Simulation summary

With r2SCAN, we obtain for the 119Sn Mössbauer spectrum of NaSn(CO3)(PO4) (space group P21/m) an isomer shift against CaSnO3 or SnO2 (Sn) of -0.07 mm/s, a quadrupole splitting (Sn) of 0.61 mm/s, a field gradient Vzz (Sn) of -7.21 ×10²¹ V/m² and a field gradient's asymmetry (Sn) of 0.30.

Calculations on the calcium germanide CaGe$_{3}$ (space group No. 166) with r2SCAN yield a permittivity at 633 nm (ε1) of -17 and a permittivity at 633 nm (ε2) of 22.

With r2SCAN, we obtain for TiVMnFe intermetallic (space group No. 99) a colour CIELAB (L*) of 76, a colour CIELAB (a*) of 0.00, a colour CIELAB (b*) of 0.00 and a colour CIELAB (C*) of 0.00.

Calculations on anti-ThCr2Si2-type Er2BiO2 (space group I4/mmm) with r2SCAN yield an elastic constant (C11) of 156 GPa, an elastic constant (C12) of 77.5 GPa, an elastic constant (C13) of 37.0 GPa, an elastic constant (C33) of 126 GPa, an elastic constant (C44) of 23.4 GPa and an elastic constant (C66) of 66.9 GPa.

With r2SCAN, we obtain for ordered Li$_{3}$Mg$_{0.2}$Cd$_{0.8}$ (space group No. 123) a formation energy of -0.13 eV per atom.

With r2SCAN, we obtain for YCo2NiB (space group P4/mmm) a colour CIELAB (L*) of 75, a colour CIELAB (a*) of -1, a colour CIELAB (b*) of 3 and a colour CIELAB (C*) of 3.

With r2SCAN, we obtain for the calcium iridium zinc silicide Ca$_{2}$Ir$_{3}$ZnSi$_{4}$ (space group No. 115) a mean Bader charge (Ca) of 1.41 e, a mean Bader charge (Ir) of -2.06 e, a mean Bader charge (Zn) of 0.20 e and a mean Bader charge (Si) of 0.79 e.

Calculations on the lanthanum gallium germanide La$_{2}$Ga$_{3}$Ge (space group No. 69) with r2SCAN yield a mean Bader charge (La) of 1.42 e, a mean Bader charge (Ga) of -0.60 e and a mean Bader charge (Ge) of -1.04 e.

With r2SCAN, we obtain for the bismuth manganese protactinium oxide BiMnPa$_{2}$O$_{8}$ (space group No. 82) an electron density of states mass of 8.5 m_e, an effective density of conduction states at 300 K of 6.2e+20 per cm³, a distance to the next conduction band of its spin of 1.51 eV, a distance to the conduction bottom of the other spin of 1.56 eV, a hole mass of 1.6 m_e and a hole density of states mass of 1.5 m_e.

Calculations on the thallium chromium plutonium sulfide Tl$_{2}$CrPuS$_{4}$ (space group No. 10) with r2SCAN yield a nearest neighbours (Cr–S) of 2.50 Å, a nearest neighbours (Pu–S) of 2.73 Å and a nearest neighbours (Tl–S) of 3.14 Å.

Calculations on La2Cu2In3 (space group C2/m) with r2SCAN yield a states at the Fermi level per eV per atom of its element (La 5d) of 0.90, a states at the Fermi level per eV per atom of its element (La 4f) of 0.081, a states at the Fermi level per eV per atom of its element (Cu 3d) of 0.087, a states at the Fermi level per eV per atom of its element (In 5s) of 0.036 and a states at the Fermi level per eV per atom of its element (In 5p) of 0.36.

With r2SCAN+rVV10, we obtain for RbSbSe$_{2}$ (space group No. 2) an electrons per atom (filled shells, Rb 4p) of 6.0, a band centre from the valence band top (filled shells, Rb 4p) of -10.41 eV, an electrons per atom (filled shells, Sb 5s) of 1.8, a band centre from the valence band top (filled shells, Sb 5s) of -8.33 eV, an electrons per atom (filled shells, Sb 5p) of 2.6 and an electrons per atom (filled shells, Se 4p) of 4.7.

Calculations on the platinum gold telluride Pt$_{3}$Au$_{3}$Te$_{8}$ (space group No. 166) with r2SCAN+rVV10 yield an absorption of a small sphere in water (400 to 700 nm) of 17 μm²/μm³ and an absorption of a small sphere in water (700 to 1350 nm) of 6.5 μm²/μm³.

With r2SCAN, we obtain for Sc$_{6}$Al$_{2}$ON (space group No. 225) a unscreened plasma energy of free electrons of 3.29 eV, a lowest plasmon of 0.73 eV, a width of clear window above plasmon of 0.07 eV, a sunlight absorbed by an opaque piece of 51 %, a daylight through a 10 nm film of 18 % and a mean interband ε2 from 800 to 2500 nm of 7.3.

Calculations on Ca$_{2}$ScAg$_{3}$ intermetallic (space group No. 123) with r2SCAN yield a quadrupole coupling size (Sc) of 8.08 MHz and a highest NQR line (Sc) of 1.73 MHz.

With r2SCAN, we obtain for the magnesium nickel aluminum boride Mg$_{2}$Ni$_{5}$AlB$_{2}$ (space group No. 127) a magnetisation of 0.039 T and a spin polarisation at Fermi level of 4 %.

With r2SCAN, we obtain for TiV$_{2}$Al$_{3}$ intermetallic (space group No. 65) a states at the Fermi level per eV per atom of its element (Ti 3d) of 0.65, a states at the Fermi level per eV per atom of its element (V 3d) of 0.73 and a states at the Fermi level per eV per atom of its element (Al 3p) of 0.17.

Calculations on the barium gold indium germanide BaAu$_{2}$InGe (space group No. 129) with r2SCAN yield an absorption of a small sphere in water (400 to 700 nm) of 21 μm²/μm³ and an absorption of a small sphere in water (700 to 1350 nm) of 6.7 μm²/μm³.

With r2SCAN, we obtain for Zr$_{2}$TaPd$_{9}$ intermetallic (space group No. 123) a sizes of spin moments (with spin-orbit coupling, Ta) of 0.00 μB and a net spin moment (with spin-orbit coupling) of 0.00 μB per formula unit.

Calculations on the silver tin selenide AgSn$_{3}$Se$_{4}$ (space group No. 139) with r2SCAN+rVV10 yield a colour CIELAB (L*) of 78, a colour CIELAB (a*) of 3, a colour CIELAB (b*) of -6 and a colour CIELAB (C*) of 7.

With r2SCAN, we obtain for CoNiZnGa intermetallic (space group No. 216) a states at the Fermi level of 0.27 per eV per atom.

With r2SCAN+rVV10, we obtain for Rb2PdI3Br (space group Amm2) an energy above hull of 32 meV/atom, a cohesive energy of 2.85 eV/atom, a density of 4.21 g/cm³ and a formation energy with spin-orbit coupling of -1.129 eV/atom.

Calculations on the calcium iron nitride Ca$_{2}$Fe$_{2}$N$_{3}$ (space group No. 12) with r2SCAN yield a formation energy of -0.73 eV per atom.

Calculations on Ca2Ni3AlSi4 (space group P-4m2) with r2SCAN yield a plasma frequency of 4.93 eV, a rms Fermi velocity of 6.08 ×10⁵ m/s, a resistivity times mean free path of 12.6 ×10⁻¹⁶ Ω m², a lowest plasma frequency of 3.67 eV, a highest plasma frequency of 5.46 eV and a resistivity times mean free path along best axis of 10.5 ×10⁻¹⁶ Ω m².

Calculations on C$_{15}$H$_{20}$N$_{2}$O$_{2}$ (space group No. 5) with r2SCAN+rVV10 yield a mean Bader charge (C) of 0.13 e, a mean Bader charge (H) of 0.15 e, a mean Bader charge (O) of -1.25 e and a mean Bader charge (N) of -1.24 e.

With r2SCAN, we obtain for the zirconium rhodium silicide Zr$_{6}$Rh$_{16}$Si$_{7}$ (space group No. 225) a shear modulus of 89.3 GPa, a Young's modulus of 237 GPa, a Poisson ratio of 0.33, a density of 9.26 g/cm³, a hydrostatic bulk modulus of 228 GPa and a universal anisotropy index of 0.10.

Calculations on La4Ga2N (space group I4/mmm) with r2SCAN yield a resistivity times mean free path along worst axis of 50.0 ×10⁻¹⁶ Ω m².

With r2SCAN, we obtain for strontium orthotellurate (space group No. 148) an electrons per atom (filled shells, Te 5s) of 0.7, a band centre from the valence band top (filled shells, Te 5s) of -8.45 eV, an electrons per atom (filled shells, Te 5p) of 1.2, a band centre from the valence band top (filled shells, Te 5p) of -4.55 eV, an electrons per atom (filled shells, O 2p) of 5.2 and a band centre from the valence band top (filled shells, O 2p) of -1.66 eV.

With r2SCAN, we obtain for SrCoIn$_{4}$ intermetallic (space group No. 63) a volume of 24.0 Å³ per atom.

Calculations on Sr3Pd4As4 (space group Immm) with r2SCAN yield a reflectance (450 nm) of 34 %, a reflectance (550 nm) of 42 %, a reflectance (633 nm) of 42 % and a reflectance (650 nm) of 43 %.

With r2SCAN, we obtain for VCo$_{2}$Rh intermetallic (space group No. 123) a mean Bader basin volume (V) of 9.2 Å³, a mean Bader basin volume (Co) of 11.6 Å³ and a mean Bader basin volume (Rh) of 15.9 Å³.

With r2SCAN, we obtain for YPtZn$_{2}$Ga intermetallic (space group No. 44) a formation energy of -0.69 eV per atom.